Q: What does DFT-PBEsol give for rhombohedral Ta₂CS in R3̄m?
A: The density of states within about 0.2 eV of the Fermi energy is 0.328 states/eV per atom, the avg. Fermi velocity vF is 5.649 10⁵ m/s, the Voigt–Reuss–Hill shear modulus is 104.0 GPa, the aggregate Young's modulus Y (VRH) is 270.7 GPa, the elastic tensor component C11 is 376.8 GPa and the elastic tensor component C12 is 108.3 GPa.

Q: What does WC give for trigonal ordered CrS₀.₅Se₀.₅ in P3m1 (using the Mn₂SSe cell parameters)?
A: The density of states within about 0.2 eV of the Fermi energy is 0.667 states/eV per atom, the avg. Fermi velocity vF is 2.896 10⁵ m/s, the spin polarization P close to the Fermi level is 99.99 % and the maximum local spin moment is 3.579 Bohr magnetons.

Task: estimate the DFT-PBEsol result for hexagonal ordered CdSe₀.₅Te₀.₅ in P6̄m2 (under 3 GPa).
Answer: density of states within about 0.2 eV of the Fermi energy 0.131 states/eV per atom

Task: estimate the RPBE result for Be5Zn in P6/mmm.
Answer: density of states within about 0.2 eV of the Fermi energy 0.198 states/eV per atom

Q: What does LAK give for RhPt2Ni in P3m1 (on the lattice of CoPt2Ni)?
A: The density of states within about 0.2 eV of the Fermi energy is 0.768 states/eV per atom, the avg. Fermi velocity vF is 4.517 10⁵ m/s, the spin polarization P close to the Fermi level is -43.85 % and the maximum local spin moment is 1.185 Bohr magnetons.

Task: estimate the DFT-PBE result for orthorhombic Fe₄Pt₃Pd in Cmmm (under biaxial strain of +1% in the (010) plane, other dimensions fixed).
Answer: density of states within about 0.2 eV of the Fermi energy 0.684 states/eV per atom, spin polarization P close to the Fermi level -46.95 %, maximum local spin moment 2.972 Bohr magnetons, strain energy Es 3.789 meV per atom and average in-plane stress (tensile positive) 4.459 GPa

Task: estimate the DFT-PBE result for monoclinic CoNiAl in Cm.
Answer: density of states within about 0.2 eV of the Fermi energy 0.910 states/eV per atom, spin polarization P close to the Fermi level -34.68 % and maximum local spin moment 0.671 Bohr magnetons

Task: estimate the AM05 result for hexagonal GdCo₃B₂ in P6/mmm.
Answer: density of states within about 0.2 eV of the Fermi energy 0.565 states/eV per atom, spin polarization P close to the Fermi level -1.57 % and maximum local spin moment 6.901 Bohr magnetons

Task: estimate the SCAN result for orthorhombic VWSi₄ in F222.
Answer: density of states within about 0.2 eV of the Fermi energy 0.472 states/eV per atom

Q: What does DFT-PBE give for B2 ZrRu in Pm3̄m (under 8 GPa)?
A: The density of states within about 0.2 eV of the Fermi energy is 0.295 states/eV per atom.

Task: estimate the DFT-PBEsol result for tetragonal dimanganese arsenide (Mn₂As) in P4/nmm (+2.4% strain applied along the [110] axis).
Answer: density of states within about 0.2 eV of the Fermi energy 0.575 states/eV per atom, spin polarization P close to the Fermi level -33.51 %, maximum local spin moment 2.951 Bohr magnetons, strain energy Es 4.626 meV per atom and uniaxial stress (tension positive) 4.877 GPa
Measurements on unstrained Mn2As (P4/nmm) find an ordered moment of 3.7 μB (for Mn, site I, neutron diffraction).

Task: estimate the DFT-PBEsol result for orthorhombic GaAlS₃ in Imma.
Answer: density of states within about 0.2 eV of the Fermi energy 0.119 states/eV per atom

Q: What does PBE+D3 give for orthorhombic AuTe₂I in Pmma (remark: doubtful)?
A: The density of states within about 0.2 eV of the Fermi energy is 0.121 states/eV per atom.

Q: What does revPBE give for TiSi in Cmmm (-1% uniaxial strain along [001])?
A: The density of states within about 0.2 eV of the Fermi energy is 0.574 states/eV per atom and the avg. Fermi velocity vF is 4.667 10⁵ m/s.

Q: What does DFT-PBEsol give for KYCoO3 in Imm2?
A: The density of states within about 0.2 eV of the Fermi energy is 0.552 states/eV per atom, the spin polarization P close to the Fermi level is -96.69 % and the maximum local spin moment is 0.838 Bohr magnetons.

Task: estimate the DFT-PBE result for tetragonal Pt₆InSb in P4/mmm.
Answer: density of states within about 0.2 eV of the Fermi energy 0.372 states/eV per atom

Task: estimate the RPBE result for cubic platinum silicide (PtSi) in F4̄3m (under 12 GPa).
Answer: density of states within about 0.2 eV of the Fermi energy 0.394 states/eV per atom and avg. Fermi velocity vF 9.696 10⁵ m/s

Task: estimate the r2SCAN+D3(BJ) result for cubic bismuth monoiodide (BiI) in Pm3̄m (remark: doubtful).
Answer: density of states within about 0.2 eV of the Fermi energy 0.760 states/eV per atom

Q: What does WC give for orthorhombic IrGe in Pnma (under biaxial strain of +1% in the (001) plane, other dimensions fixed)?
A: The density of states within about 0.2 eV of the Fermi energy is 0.541 states/eV per atom.

Task: estimate the LDA (VWN) result for trigonal MnPt₂Co in P3m1 (remark: not the ground state).
Answer: density of states within about 0.2 eV of the Fermi energy 2.003 states/eV per atom, avg. Fermi velocity vF 1.913 10⁵ m/s, spin polarization P close to the Fermi level 9.42 % and maximum local spin moment 2.199 Bohr magnetons

Task: estimate the DFT-PBE result for trigonal ordered W₀.₅Mo₀.₅N in P3̄m1 (+1% (0001) biaxial strain).
Answer: density of states within about 0.2 eV of the Fermi energy 0.456 states/eV per atom, avg. Fermi velocity vF 7.048 10⁵ m/s, strain energy Es 4.065 meV per atom and average in-plane stress (tensile positive) 6.243 GPa

Q: What does r2SCAN+D3(BJ) give for rhombohedral AgSn in R3̄m?
A: The density of states within about 0.2 eV of the Fermi energy is 0.320 states/eV per atom.

Task: estimate the DFT-PBEsol result for B2 nickel monoaluminide.
Answer: density of states within about 0.2 eV of the Fermi energy 0.414 states/eV per atom, avg. Fermi velocity vF 7.348 10⁵ m/s and relative energy E_rel vs. the CuPt-type polymorph -256.3 meV per atom

Task: estimate the DFT-PBE result for tungsten (W).
Answer: density of states within about 0.2 eV of the Fermi energy 0.451 states/eV per atom and avg. Fermi velocity vF 8.192 10⁵ m/s

Q: What does DFT-r2SCAN give for Mg2YSbO2 in I4/mmm (at 4 GPa)?
A: The density of states within about 0.2 eV of the Fermi energy is 0.019 states/eV per atom.

Task: estimate the DFT (LDA) result for trigonal Mn₂Sb₂Te₅ in P3̄m1 (sheared by +4.5% between the [11̄00] and [0001] axes).
Answer: density of states within about 0.2 eV of the Fermi energy 0.170 states/eV per atom, spin polarization P close to the Fermi level 19.80 % and maximum local spin moment 4.616 Bohr magnetons

Q: What does DFT-PBEsol give for HfSi4CGe4 in R3m (at 2.5 GPa)?
A: The density of states within about 0.2 eV of the Fermi energy is 0.414 states/eV per atom.

Task: estimate the rSCAN result for rhombohedral PtTiN₂ in R3̄m.
Answer: density of states within about 0.2 eV of the Fermi energy 0.575 states/eV per atom and avg. Fermi velocity vF 4.130 10⁵ m/s

Task: estimate the DFT-r2SCAN result for tetragonal ordered Sn₀.₅Ge₀.₅ in I4̄m2 (under 2 GPa).
Answer: density of states within about 0.2 eV of the Fermi energy 0.391 states/eV per atom and avg. Fermi velocity vF 13.13 10⁵ m/s

Task: estimate the DFT-PBEsol result for hexagonal ZrRuSi in P6̄2m (sheared by +6.75% between the [11̄00] and [112̄0] axes).
Answer: density of states within about 0.2 eV of the Fermi energy 0.457 states/eV per atom, strain energy Es 25.70 meV per atom and shear stress 7.676 GPa

Task: estimate the revTPSS result for tetragonal VNbCN in P4/mmm (+2.4% (001) biaxial strain).
Answer: density of states within about 0.2 eV of the Fermi energy 0.608 states/eV per atom and avg. Fermi velocity vF 5.047 10⁵ m/s

Task: estimate the DFT-PBE result for hexagonal Zr₂TaNbN₄ in P6̄m2 (-0.75% (112̄0) biaxial strain).
Answer: density of states within about 0.2 eV of the Fermi energy 0.400 states/eV per atom, strain energy Es 2.509 meV per atom and average in-plane stress (tensile positive) -4.446 GPa